When U3O8 (space group Cmcm) is calculated with MACE-MPA-0 (machine-learned potential), the formation energy is -3.38 eV/atom. Measurements on U3O8 (orthorhombic, Amm2) find a formation enthalpy of -3537.8 kJ/mol, or -3.3333 eV/atom. When Na₄WO₅ (space group I4, No. 79) is calculated with PBEsol, the G_Hill is 27.64 GPa, the VRH-averaged elastic modulus E is 68.71 GPa, the single-crystal elastic constant C11 is 79.78 GPa, the single-crystal elastic constant C12 is 29.15 GPa and the single-crystal elastic constant C13 is 37.40 GPa. We ran PBEsol on RbGeO (space group I4/mmm, No. 139) (at 3 GPa) and found that its atomic volume is 22.6 A^3/atom. When C3H5N3O8 (space group Cmc21) (-1.5% biaxial strain in the (001) plane, other dimensions held) is calculated with rVV10 (remark: doubtful), the hole effective mass (harmonic mean over directions) is 7.294 m_e. We ran r2SCAN on BaHTeI (space group P6₃mc, No. 186) and found that its mass density is 4.241 g/cm³, its average distance from each atom to its closest neighbor is 2.572 angstrom, its lattice constant a is 5.809 angstrom, its c is 10.53 angstrom and its first-shell ⟨d⟩ at the Te site is 1.654 angstrom. We ran BLYP on TaWCo₃ (space group Cc, No. 9) (remark: doubtful: it includes the strain energy of another functional's geometry) and found that its formation energy is -0.02 eV/atom. We ran PBEsol+D3 on In₂Te₂S₃ (space group C2/m, No. 12) (remark: doubtful: it relaxed to a cell whose proportions differ from the given one's by over 8%) and found that its hole effective mass (harmonic mean over directions) is 0.193 m_e. When Te₃As₄ (space group R3̄m, No. 166) (+1.2% biaxial strain in the (0001) plane) is calculated with HSE06+D3(BJ), the density of states N(E) averaged over approximately EF ± 0.2 eV is 0.076 states/eV per atom. We ran r2SCAN on AgAlSiTe₄ (space group I4̄, No. 82) (+1.6% uniaxial strain along [001]) and found that its atomic volume is 31.2 A^3/atom. When Fe5Ga7 (space group I4mm) is calculated with r2SCAN, the formation energy is 0.01 eV/atom. We ran HSE03 on ordered Zr₀.₅Ti₀.₅Pd (space group P4/mmm, No. 123) and found that its calculated band-gap energy is 0.00 eV. We ran HSE06 on YPt₄Ag (space group F4̄3m, No. 216) and found that its formation energy is -0.85 eV/atom.